O in No. 136 (at 1.5 GPa) was studied in rVV10, where its hole effective mass mh* harmonically averaged over directions equals 4.973 m_e and its maximum local spin moment equals 0.811 Bohr magnetons. Co1 Mn1 Ni2 Pd2 in No. 10 was studied in DFT (r2SCAN), where its longitudinal sound velocity vl (polycrystalline) equals 5.017 km s⁻¹, its isotropic aggregate VS equals 2.367 km s⁻¹ and its Debye temperature from elastic wave velocities equals 339.5 K. Be2 Hg2 Mg1 Se5 in No. 119 was studied in hybrid DFT (HSE06), where its volume per atom equals 23.4 Å^3/atom. Within DFT (r2SCAN), Au1 Ba1 N1 in No. 15 (remark: doubtful: the gap is so narrow that the bands may be inverted) is found to have an electron band mass of 0.17 m_e. Ge1 Pt1 Si1 Y1 in No. 8 was studied in SCAN+rVV10 (remark: doubtful: it includes the strain energy of another functional's geometry), where its enthalpy of formation equals -1.10 eV atom⁻¹. Within DD-r²SCANH, C6H4BCl3N2Te in No. 12 is found to have a calculated bandgap of 2.81 eV. Within DFT (r2SCAN), Fe3Pt8 in C2/m is found to have a K0 of 239 GPa. Within PBEsol+D3(BJ), C6F8O4 in P-1 (remark: doubtful) is found to have an electron band mass of 5.66 m_e.